DFT results

Within LAK with a full core hole on r2SCAN geometries, an O atom (neighbours Ga at 1.82 Å (which has 4 O), Zn at 1.92 Å (4 O), In at 2.06 Å (5 O)) in amorphous oxide with a metal composition of In:Ga:Zn = 2:1:1 (no defects, quench #7, broadening = 1 eV, energy calibrated to expt. ZnO peak) (remark: not checked against measurements; a learned potential made the glass) is found to have a peak cross-section of the O K-edge absorption (1st of 4 peaks) of 1.26 Mb, a peak cross-section of the O K-edge absorption (2nd of 4 peaks) of 0.99 Mb, a peak cross-section of the O K-edge absorption (3rd of 4 peaks) of 0.54 Mb and a peak cross-section of the O K-edge absorption (4th of 4 peaks) of 0.37 Mb.

Within HISS, substitutional Y on the Ge site in alpha-quartz GeO2 (No. 152) (overall spin moment 1 μB when the defect charge is 0, 0 μB when it is -1) (remark: the same atoms are lower as another defect; one vibration describes it poorly; from an extrapolated curve; such barriers missed their lab check, and real ones can be far lower) is found to have a classical capture barrier from the configuration-coordinate curves (hole capture at charge -1) of 0.34 eV.

AlH3(N(CH3)3) adsorbed on Al/Ni-terminated NiAl(110) precovered with 1.2 iPr-dad per nm² (1.64 nm² cell, iPr-dad: 1,4-diisopropyl-1,4-diazabutadiene) was studied in rev-vdW-DF2 (remark: this method missed its lab check on clean surfaces; the clean surface's cell may differ in width), where its change in adsorption energy from the clean surface (positive if weaker) equals 0.16 eV.

the reaction SiH3CH3* → SiH2CH3* + H* on Si-terminated IrSi(011) (axes b < a < c) precovered with 8.9 CH3 per nm² (1.57 nm² cell) was studied in harmonic transition-state theory on rev-vdW-DF2 (remark: this method missed its lab check on clean surfaces' barriers; the layer rearranges into a lower form than its reference; the layer has a lower arrangement that the search missed; counts from the reactant's rearranged layer; the top may be too high, as its layer is in a higher form than the reactant's), where its log10 of the forward rate constant in s⁻¹ (200 °C) equals -10.6, its log10 of the forward rate constant in s⁻¹ (300 °C) equals -6.8 and its log10 of the forward rate constant in s⁻¹ (400 °C) equals -4.2.

O_i near the interfaces of Hf0.5Zr0.5O2 with a SiO2 interlayer on Si(001) (0.6 Å into Si, measured from interface 1, the upper (001) Si face in contact with SiO2, 2 Si bonds (q = 0), 2 Si bonds (q = -2)) was studied in HSE (remark: one site in one model; one charge is only metastable; its rebonding leaves an atom further out short of a bond; the defect moves or rebonds away from this site; not converged with the cell's size; its depth differs with its charge; this method missed its lab check; includes rebonding), where its mass-weighted displacement ΔQ between the charge states (0/-2) equals 29.6 amu^½ Å.

a single W atom on a free-standing 1H-MoS2 sheet one layer thick, with one S vacancy on its upper face, stretched 6% biaxially was studied in RPBE on r2SCAN+rVV10 geometries (remark: the same calculation in r2SCAN+rVV10 missed its lab check), where its energy relative to an adatom on the pristine sheet (at the transition state for passing through) equals 0.47 eV.

W_Mo in freestanding 1L MoS2 (2H phase, biaxial strain ε = −2%) was studied in r2SCAN+rVV10 (remark: not checked against measurements), where its formation energy when neutral (from bcc W and bcc Mo) equals 0.21 eV.

the Ca4Ti3O10 member of the Ruddlesden-Popper homologous series (monodomain P21/c phase under (001) epitaxial strain of 0%, referred to ideal Ruddlesden-Popper axes a ≤ b, fixed-strain response at 0 K) was studied in r2SCAN+rVV10 with PBEsol's Born charges and ε∞ (remark: this method missed its lab check; the Ruddlesden-Popper cell can't hold tilts that may lower it), where its mean static permittivity equals 129, its static permittivity normal to the film equals 34.1, its static permittivity along a equals 176, its static permittivity along b equals 176 and its static permittivity along c equals 34.0.

Ti diffusion along the symmetrical [1-10] tilt boundary (Σ = 3, (111) boundary plane) in face-centred cubic Al was studied in r²SCAN (remark: this method missed its lab check), where its migration barrier of the pair of substitutional Ti and a vacancy on Al sites (along [1-10]) equals 1.72 eV and its migration barrier of the pair of substitutional Ti and a vacancy on Al sites (along [11-2]) equals 1.72 eV.

Within r2SCAN+rVV10, the 16-formula-unit anatase TiO2 cell containing 1 La_Ti and 1 Cl_O (stress-free P1 structure, lowest-energy arrangement identified) (remark: not checked against measurements) is found to have a share of O in the valence band edge of 0.94, a share of Ti in the valence band edge of 0.05 and a share of Ti in the conduction band edge of 0.96.

Within r²SCAN, the Σ3 (111)[1-10] symmetric tilt CSL boundary in CsCl-type IrAl with Ir substituted by Zn (solute at the Ir site with the most free volume, 1 atom per 0.62 nm²) (remark: not checked against measurements) is found to have a segregation energy from a substitutional site in bulk IrAl (negative if bound) of -1.21 eV.

oxidation in aqueous solution of the Si-Si bond in SiH2-Si on an edge of a ten-silicon-atom cage capped with H, mimicking a (100) face, by H2O2 together with NH3 (stepwise oxidation mechanism, with 3 additional explicit waters, etchant as a preformed complex at 1 M) was studied in LC-ωPBE-D3(BJ)/SMD//B3LYP-D4 (remark: this method missed its lab check), where its Gibbs energy barrier at 25 °C (largest rise from the reactants or any minimum reached first) equals 109.8 kJ/mol and its log10 of the Eyring rate per bond in s⁻¹ (25 °C, 1 mol/L of preassociated etchant) equals -6.4.

Co migration by the interstitial mechanism in zinc-blende GaP (F-43m) (path: the lowest for long-range travel, charge +1) was studied in GGA-PBEsol (remark: a rival form or path lies close; not checked against measurements), where its lowest principal value of the saddle's elastic dipole less the ground state's orientation average (positive if it expands the crystal) equals 2.0 eV, its middle principal value of the saddle's elastic dipole less the ground state's orientation average (positive if it expands the crystal) equals 2.3 eV and its highest principal value of the saddle's elastic dipole less the ground state's orientation average (positive if it expands the crystal) equals 3.1 eV.

An O atom (in a molecule with no bond to the surface; bonded to C; accepting 2 H bonds from O) of intact adsorbed EtCOOH on hydroxylated α-Al2O3(0001), with 15.3 bridging OH per nm² (coverage 0.73 per nm²) was studied in r2SCAN ΔSCF on r2SCAN+rVV10 geometries (remark: not checked against measurements), where its core-level O 1s binding-energy shift (relative to O bonded to C in gaseous EtCOOH) equals -1.50 eV, its initial-state part of the O 1s shift (relative to O bonded to C in gaseous EtCOOH) equals -0.35 eV and its final-state (screening) part of the O 1s shift (relative to O bonded to C in gaseous EtCOOH) equals -1.15 eV.

Within HSE06 on r2SCAN geometries, an O atom (of a hydroxyl; neighbours In at 2.16 Å (which has 5 O), In at 2.22 Å (5 O), Zn at 2.33 Å (5 O); H at 0.981 Å; 0.98 Å from the defect) at two interstitial H from a split H2 (charge 0; as one H on metal and a hydroxyl; the metals nearest to either H are Zn at 1.6 Å, In at 2.7 Å, In at 2.8 Å, Zn at 2.8 Å and In at 3.1 Å) in amorphous In-Ga-Zn oxide (In:Ga:Zn = 2:1:2) (remark: such values missed their lab check; a learned potential made the glass) is found to have a quadrupole coupling C_Q of ¹⁷O of -5.47 MHz and a field-gradient asymmetry η of 0.57.

reconstructed NH2-bearing α-cristobalite SiO2(101) carrying 2.5 adsorbed HF per nm² (simulation cell with a 1.63 nm² cross-section parallel to the surface) was studied in HSE06//r2SCAN+rVV10 (remark: the surface is metastable, as it has a lower form), where its shift of the vacuum level from the unmodified surface (against the potential deep in the slab) equals 0.91 eV.

Within r2SCAN+rVV10, wurtzite ZnO with 8.33% of the anions replaced by S (zero stress, Zn48O44S4 supercell, homogeneous polarization switching via the layered hexagonal phase) (remark: not checked against measurements) is found to have a switching barrier of 151.5 meV per formula unit, an energy of the reversed state relative to the start, with the dopants left in place of 0.0 meV per formula unit and a spontaneous polarization (half the charge switched along c) of 83.2 μC/cm².

Within LAK with a full core hole on r2SCAN geometries, an O atom (of a hydroxyl; neighbours Ga at 1.89 Å (which has 4 O), Ga at 2.03 Å (6 O); H at 0.974 Å; 0.97 Å from the defect) at interstitial H (charge +1; as a hydroxyl; nearest metals Ga at 2.3 Å, Ga at 2.5 Å, Ga at 2.5 Å, Ga at 2.7 Å and Ga at 3.2 Å) in amorphous In-Ga mixed oxide with a molar In-to-Ga ratio of 1:5 (1 eV smearing, energy calibration from the experimental ZnO peak position) (remark: not checked against measurements; a learned potential made the glass) is found to have a peak cross-section of the O K-edge absorption (1st of 3 peaks) of 1.51 Mb, a peak cross-section of the O K-edge absorption (2nd of 3 peaks) of 1.00 Mb and a peak cross-section of the O K-edge absorption (3rd of 3 peaks) of 0.57 Mb.

Within HSE06 ΔSCF on r2SCAN+rVV10 geometries, an F atom (in F3S; bonded to S; F-S 1.60 Å) of reacted SF6 (split into F3S (on Ge), F (on Ge) and 2 × F (on Si)) on clean, dimerized Si0.5Ge0.5(100) with p(2x2) dimer buckling (adsorption density 0.82 nm⁻²) (remark: not checked against measurements; one random arrangement of the alloy; other products may be lower; less sure, as electrons probably drifted into a level that the hole pulls down) is found to have a core-level F 1s binding-energy shift (relative to F bonded to S in gaseous SF6) of -3.86 eV.

Within TASK on r2SCAN geometries, O-doped SiGe (F-43m, 7.3×10²⁰ cm⁻³, 3.12% of Ge sites substituted) (ordered alloy, periodic array of neutral dopants, at the undoped r2SCAN lattice, site symmetry mm2, no spin-orbit coupling) (remark: not checked against measurements) is found to have a band velocity relative to the undoped band's (corrected for the array's band folding, conduction band, at the level that one electron per dopant would reach) of 0.93, a spectral weight kept by the unfolded band (conduction band, at the level that one electron per dopant would reach) of 67 %, a share of the band on O (conduction band, at the level that one electron per dopant would reach) of 1.9 % and a share of the band on the replaced atom before doping (conduction band, at the level that one electron per dopant would reach) of 1.6 %.

A defect pair of substitutional N on the P site and substitutional O on the P site in cubic InP (No. 216) (charge +1, Cs symmetry, local vibrational mode: the 6th highest of 6, in a phonon gap) was studied in r²SCAN (remark: its lab check passed, but had no case like this; the structure may be metastable in r2SCAN), where its harmonic wavenumber equals 227 cm-1 and its harmonic wavenumber (¹⁸O in place of ¹⁶O at the defect's O) equals 217 cm-1.

Within ωB97M-V/SMD//B3LYP-D4, the H3PO4-assisted SiF3-NHSiF3 + H2O reaction (aqueous Si–N cleavage, silicon nitride cluster model) (with 3 extra explicit water molecules and 1 M etchant, via an associative route) (remark: this method missed its lab check; ωB97M-V's Si-N barriers are far below those from measured etch rates) is found to have a gas-phase electronic part of the Gibbs energy barrier at 25 °C of 19.4 kJ/mol, a continuum solvation part of the Gibbs energy barrier at 25 °C of 36.1 kJ/mol, a zero-point part of the Gibbs energy barrier at 25 °C of -8.3 kJ/mol, a thermal enthalpy part of the Gibbs energy barrier at 25 °C of -0.2 kJ/mol and an entropic (-TΔS) part of the Gibbs energy barrier at 25 °C of -2.2 kJ/mol.

Within HSE, a defect pair of substitutional C on the O site and H at an interstitial site in c-In2O3 (overall spin moment 0 μB when the defect charge is +3, 1 μB when it is +2, metastable arrangement when it is +3) (remark: it has rearranged away from the named sites; one charge is never the lowest (negative U); from an extrapolated curve; such barriers missed their lab check, and real ones can be far lower) is found to have a classical capture barrier from the configuration-coordinate curves (electron capture at charge +3) of 0.00 eV and a Marcus capture barrier (electron capture at charge +3) of 0.00 eV.

Within optB88-vdW//rev-vdW-DF2, COOH(ads) on Br-precovered Mo(321) with an Br areal density of 6.3 × 10^14 cm⁻² (1.11 nm² of surface per periodic cell) (remark: the same calculation in rev-vdW-DF2 missed its lab check on clean surfaces) is found to have a formation energy (against H2O(g), CH4(g) and H2(g)) of 1.09 eV and a change in adsorption energy from the clean surface (positive if weaker) of 0.78 eV.